First-principles data

crystal & space group & system & functional & remark & result & measured \\
\hline
WMoSSe$_3$ & - & indium replacing tungsten in a sheet, substitution level 1/6 & r2SCAN+rVV10 & doubtful & VBM depth below vacuum 5.52 eV & - \\
MgCd$_2$Hg$_2$Te$_5$ & Cm, monoclinic & neutral interstitial mercury, vs. pure elements, 30 atoms/cell & HSE06 & doubtful: it includes the strain energy of another functional's geometry & formation energy 1.38 eV & - \\
Eu (europium) & P6$_3$/mmc, hexagonal & (11$\bar{2}$0) face, 11.4 Å thick film & PBEsol & - & electron work function 2.67 eV & Eu (bcc, Im-3m): work function = 2.5 eV \\
Ir$_3$Si & I4/mcm, tetragonal & bismuth replacing silicon, substitution level 1/8 & r2SCAN & - & energy of substitution 4.22 eV & - \\
Co$_3$Si & I4/mmm, tetragonal & - & HSE06 & - & electronic DOS in a window of about ±0.2 eV centered on the Fermi energy 0.172 states/eV per atom; spin polarization P close to the Fermi level 32.23 %; maximum local spin moment 2.046 μ_B & - \\
TiPd$_5$Si & P4/mmm, tetragonal & neutral titanium-on-palladium antisite defect (12-fold site), 28-atom host supercell & TASK & - & electronic DOS in a window of about ±0.4 eV centered on the Fermi energy 0.424 states/eV per atom & - \\
(10$\bar{1}$0) Ag$_2$CrO$_2$ surface & P$\bar{3}$m1, trigonal & 10.1 Å thick film & CHGNet 0.3.0 (machine-learned potential) & - & surface energy per unit area 0.72 J m⁻² & - \\
BaSrAl$_4$ & F$\bar{4}$3m, cubic & neutral strontium-on-barium antisite defect, vs. pure elements, 24 atoms/cell & LDA & doubtful: it includes the strain energy of another functional's geometry & formation energy -0.10 eV & - \\
Se2F & P1 & - & r2SCAN+D3(BJ) & - & unit cell dimension a 4.758 Å; unit-cell parameter b 5.622 Å; unit-cell parameter c 6.211 Å & - \\
HfZrAu$_2$ & P4mm, tetragonal & neutral vacancy on the hafnium sublattice, vs. pure elements, 32 atoms/cell & PBEsol & - & formation energy 3.31 eV & - \\
Al$_8$C$_3$N$_4$ & R$\bar{3}$m, rhombohedral & tin replacing aluminum (next to 1 C and 3 N), substitution level 1/24 & r2SCAN & - & unit cell dimension a 3.229 Å; unit-cell parameter c 55.55 Å; ⟨d$_{NN}$⟩ (dopant site, 4-fold coordination) 2.111 Å; relative change in volume per atom 1.312 % & - \\
Ga2PbBr6 & R3 & Sn substituting for Ga (site 1 of 2), 1 in 8 & r2SCAN+D3(BJ) & - & total spin magnetic moment of the cell 1 μ_B; maximum local spin moment 0.245 μ_B & - \\